First-principles data

formula & method & remark & result \\
\hline
O on N's site beside a vacancy of N in free-standing monolayer h-BN & DFT-HSE06 & depends on the cell's size; a lower bound, as the guest's own compounds aren't counted; not checked against measurements & neutral defect formation energy (B-rich, O from O$_{2}$ gas) 1.05 eV; neutral defect formation energy (N-rich, O from O$_{2}$ gas) 6.39 eV \\
coplanar Cl_S–V_S defect pair in 2D 2H-MoS$_{2}$ (free-standing monolayer) & rev-vdW-DF2 & a lower bound, as the guest's own compounds aren't counted; not checked against measurements & neutral defect formation energy (Mo-rich, Cl from Cl$_{2}$ gas) 0.78 eV; neutral defect formation energy (S-rich, Cl from Cl$_{2}$ gas) 3.45 eV \\